First-principles data

Conduction electrons in NaO5PTe (space group P-1, triclinic) was studied in HSE06 + spin-orbit coupling, where its Seebeck coefficient at 300 K (doping 1e+18 per cm³) equals -595 μV/K, its Seebeck coefficient at 300 K (doping 1e+19 per cm³) equals -398 μV/K, its Seebeck coefficient at 300 K (doping 1e+20 per cm³) equals -208 μV/K and its Seebeck coefficient at 300 K (doping 1e+21 per cm³) equals -63 μV/K.
Conduction electrons in CuRhS4Sn (space group Imma, orthorhombic) was studied in r2SCAN + spin-orbit coupling (remark: The undoped crystal's own electrons and holes change the coefficient by 10 μV/K or more up to 10¹⁹ per cm³ at 900 K, and the second set's often at heavier doping and lower temperature too. Those values hang on the gap, and on giving electrons and holes the same relaxation time. r2SCAN usually makes a gap too narrow. HSE06 gives these bands a gap of 1.55 eV), where its Seebeck coefficient at 300 K (doping 1e+18 per cm³) equals -529 μV/K, its Seebeck coefficient at 300 K (doping 1e+19 per cm³) equals -334 μV/K, its Seebeck coefficient at 300 K (doping 1e+20 per cm³) equals -162 μV/K and its Seebeck coefficient at 300 K (doping 1e+21 per cm³) equals -54 μV/K.
Within r2SCAN+U, LaCoIrO6 (space group P312) is found to have a vibrational free energy (50 K) of 69 meV/atom, a vibrational free energy (100 K) of 67 meV/atom, a vibrational free energy (200 K) of 57 meV/atom, a vibrational free energy (298 K) of 41 meV/atom, a vibrational free energy (600 K) of -45 meV/atom and a vibrational free energy (1000 K) of -214 meV/atom.
FeGa3 (iron trigallide) (space group P42/mnm, tetragonal) (temp. 600 K) was studied in DFT-r2SCAN, where its frequency below which heat is carried (50%) equals 51 cm-1 and its frequency below which heat is carried (90%) equals 174 cm-1.